Calculated properties

According to r2SCAN ΔSCF, the O atom (of those within 4 Å) whose 1s level changes most at an O vacancy (charge +2) in low-density a-InGaZnO4 model with ρ = 4.75 g·cm⁻³ (remark: not checked against measurements; a learned potential made the glass; without the cell's charged background, about 0.2 eV higher per unit of positive charge; some sites aren't minima in HSE06; some sites include a lasting rearrangement of the glass) has a site-averaged O 1s CLS (31 sites, site BE minus mean O BE in the defect-free film) of 0.54 eV, an O 1s chemical shift with respect to the average O 1s binding energy in the defect-free film, lowest of 31 sites of -0.29 eV, a XPS binding-energy shift of O 1s from the oxygen average in the defect-free film (highest value among 31 sites) of 1.13 eV, an O 1s core-level binding energy shift relative to the O average in the defect-free film, averaged over the 3 sites bonded to 2 Ga and 1 Zn of 0.75 eV, an O 1s core-level binding energy shift relative to the O average in the defect-free film, averaged over the 4 sites bonded to 2 In and 1 Ga of 0.22 eV and an O 1s core-level binding energy shift relative to the O average in the defect-free film, averaged over the 3 sites bonded to 3 In and 1 Zn of 0.08 eV.